harmonic transition-state theory on optB88-vdW//rev-vdW-DF2 run on reaction Mo(CH2CHCH2)Cp(CO)2* → Mo(CH2CHCH)Cp(CO)2* + H* on Mo(110) precovered with 1.1 (Cp) per nm², slab cell with a surface area of 1.75 nm² (remark: the same calculation in rev-vdW-DF2 missed its lab check on clean surfaces' barriers; may be too fast, as any rise to the separated fragments isn't counted) finished: log10 of the reaction probability per collision from the gas (300 °C, if the layer doesn't block it) = 0.0
harmonic transition-state theory on rev-vdW-DF2 run on reaction NH3* → NH2* + H* on Ru(0001) precovered with 2.0 tmm per nm², 1.02 nm² cell, tmm: trimethylenemethane (remark: this method missed its lab check on clean surfaces' barriers; any barrier to entering the layer is left out) finished: log10 of the reaction probability per collision from the gas (300 °C, if the layer doesn't block it) = -4.2